Computed values

Calculations on LaNi2In2 (C2/m) with r2SCAN yield a Drude plasma energy of 4.0 eV, a root mean square electron velocity on the Fermi surface of 0.48 ×10⁶ m/s, a sum of the spin-up and spin-down DOS at the Fermi energy of 0.55 per eV per atom, a λep of 0.35, an electron–phonon transport coupling constant λtr of 0.36 and a λtr-weighted median phonon energy of 12 meV.

With r2SCAN, we obtain for Ti2GaN (P63/mmc) an a-axis plasma energy of 3.9 eV and a plasma frequency ωp along c of 3.6 eV.

With r2SCAN, we obtain for beta-LiSn a Drude plasma energy of 4.9 eV, a root mean square electron velocity on the Fermi surface of 0.91 ×10⁶ m/s, a sum of the spin-up and spin-down DOS at the Fermi energy of 0.23 per eV per atom, a λep of 0.45, an electron–phonon transport coupling constant λtr of 0.44 and a λtr-weighted median phonon energy of 9.6 meV.

With r2SCAN, we obtain for Hf2Si (I4/mcm) an a-axis plasma energy of 2.8 eV and a plasma frequency ωp along c of 4.8 eV.

With PBEsol, we obtain for Rh2CoSn intermetallic (I4/mmm) a majority-spin plasma energy of 4.4 eV, a majority-spin density of states at the Fermi level of 0.22 per eV per atom, a majority-spin electron–phonon coupling constant λ of 0.19, an electron–phonon transport coupling constant λtr for majority-spin carriers of 0.20, a plasma frequency of the minority-spin carriers of 2.4 eV and a minority-spin density of states at the Fermi level of 0.79 per eV per atom.

Calculations on the neodymium nickel phosphide NdNiP (P63/mmc) with r2SCAN yield a Drude plasma energy of 3.1 eV, a root mean square electron velocity on the Fermi surface of 0.32 ×10⁶ m/s, a sum of the spin-up and spin-down DOS at the Fermi energy of 0.69 per eV per atom, a λep of 0.42, an electron–phonon transport coupling constant λtr of 0.45 and a λtr-weighted median phonon energy of 16 meV.

With r2SCAN, we obtain for the neodymium rhodium silicide NdRhSi2 (Cmcm) a Drude plasma energy of 4.9 eV, a root mean square electron velocity on the Fermi surface of 0.64 ×10⁶ m/s, a sum of the spin-up and spin-down DOS at the Fermi energy of 0.42 per eV per atom, a λep of 0.68, an electron–phonon transport coupling constant λtr of 0.68 and a λtr-weighted median phonon energy of 14 meV.

Calculations on orthorhombic MnCoGe with PBEsol yield a majority-spin plasma energy of 2.3 eV, a majority-spin density of states at the Fermi level of 0.18 per eV per atom, a majority-spin electron–phonon coupling constant λ of 0.16, an electron–phonon transport coupling constant λtr for majority-spin carriers of 0.17, a plasma frequency of the minority-spin carriers of 1.4 eV and a minority-spin density of states at the Fermi level of 0.36 per eV per atom.

With r2SCAN, we obtain for Zr6GaBi2 intermetallic (P-62m) an a-axis plasma energy of 1.3 eV and a plasma frequency ωp along c of 2.6 eV.

With r2SCAN, we obtain for Cu7Ag (Fm-3m) a Drude plasma energy of 8.7 eV, a root mean square electron velocity on the Fermi surface of 1.12 ×10⁶ m/s, a sum of the spin-up and spin-down DOS at the Fermi energy of 0.28 per eV per atom, a λep of 0.14, an electron–phonon transport coupling constant λtr of 0.15 and a λtr-weighted median phonon energy of 16 meV.

Calculations on YNiGa5 intermetallic (P4/mmm) with r2SCAN yield a Drude plasma energy of 5.9 eV, a root mean square electron velocity on the Fermi surface of 0.81 ×10⁶ m/s, a sum of the spin-up and spin-down DOS at the Fermi energy of 0.35 per eV per atom, a λep of 0.48, an electron–phonon transport coupling constant λtr of 0.49 and a λtr-weighted median phonon energy of 13 meV.

Calculations on CaNi3Ga2 intermetallic (P6/mmm) with r2SCAN yield a Drude plasma energy of 4.9 eV, a root mean square electron velocity on the Fermi surface of 0.69 ×10⁶ m/s, an Allen–Dynes logarithmically averaged phonon energy of 15 meV, an Allen–Dynes root-mean-square phonon frequency ω2 of 18 meV, a λ⟨ω²⟩ of 74 meV² and a λ-weighted median phonon energy of 16 meV.